{"compound": "HfZrO4", "space_group": "Pc", "system": "La on Hf's site next to interstitial H, polar orthorhombic phase, Hf and Zr in alternate (001) planes, charge -1, spin 1/2, about C1 symmetry, nucleus: H with 1 O at 1.02 Å, 1 Hf at 2.42 Å and 1 La at 2.46 Å, part of the defect, 2.63 Å from the atom with the most spin", "method": "r²SCAN on HSE06 geometries", "remark": "this charge is never the stable one", "isotropic ¹H hyperfine coupling a [MHz]": 37.0, "axial ¹H hyperfine coupling b (A∥ = a + 2b) [MHz]": 19.7, "net spin on the atom (in its Voronoi cell) [electrons]": 0.234}
{"compound": "α-gallium(III) nitride", "system": "Ca-H pair (Ca_Ga–H_i), charge +1, spin 1/2, about C1 symmetry, nucleus: H with 1 N at 1.02 Å, part of the defect, 4.76 Å from the atom with the most spin", "method": "PBEsol on HSE06 geometries", "isotropic ¹H hyperfine coupling a [MHz]": 0.00, "axial ¹H hyperfine coupling b (A∥ = a + 2b) [MHz]": 0.33, "net spin on the atom (in its Voronoi cell) [electrons]": 0.000}
{"compound": "cubic indium(III) phosphide", "space_group": "F-43m, #216", "system": "B-H pair (B_In–H_i), charge 0, spin 1/2, about C3v symmetry, nucleus: H with 1 B at 1.27 Å, part of the defect, 1.94 Å from the atom with the most spin", "method": "DD-PBE0 on HSE06 geometries", "remark": "this charge is never the stable one", "isotropic ¹H hyperfine coupling a [MHz]": 65.4, "axial ¹H hyperfine coupling b (A∥ = a + 2b) [MHz]": 22.5, "net spin on the atom (in its Voronoi cell) [electrons]": 0.124}
{"compound": "hafnium dioxide", "space_group": "Pca2_1, #29", "system": "Sr-H pair (Sr_Hf–H_i), charge 0, spin 1/2, about C1 symmetry, nucleus: H with 1 O at 0.97 Å, 1 Sr at 2.41 Å and 1 Hf at 2.48 Å, part of the defect, 3.54 Å from the atom with the most spin", "method": "HSE06", "remark": "this charge is never the stable one; the electron may be partly the host's own", "isotropic ¹H hyperfine coupling a [MHz]": -0.01, "axial ¹H hyperfine coupling b (A∥ = a + 2b) [MHz]": 1.28, "net spin on the atom (in its Voronoi cell) [electrons]": 0.000}
{"compound": "cubic yttrium(III) oxide", "system": "H-H pair (H_i–H_i), charge -1, spin 1/2, about C3 symmetry, nucleus: H with 4 Y at 2.31 Å and 6 O at 2.54 to 2.59 Å, part of the defect, 4.17 Å from the atom with the most spin", "method": "r²SCAN on HSE06 geometries", "remark": "this charge is never the stable one", "isotropic ¹H hyperfine coupling a [MHz]": 0.42, "axial ¹H hyperfine coupling b (A∥ = a + 2b) [MHz]": 0.84, "net spin on the atom (in its Voronoi cell) [electrons]": 0.000}
{"compound": "beta-gallia", "space_group": "C2/m, #12", "system": "Zn-H pair (Zn_Ga–H_i), charge +1, spin 1/2, on the Ga site with 4 O at a mean 1.84 Å, about C1 symmetry, nucleus: H with 1 O at 1.02 Å, part of the defect, 3.27 Å from the atom with the most spin", "method": "PBEsol on HSE06 geometries", "isotropic ¹H hyperfine coupling a [MHz]": 0.03, "axial ¹H hyperfine coupling b (A∥ = a + 2b) [MHz]": 1.35, "net spin on the atom (in its Voronoi cell) [electrons]": 0.000}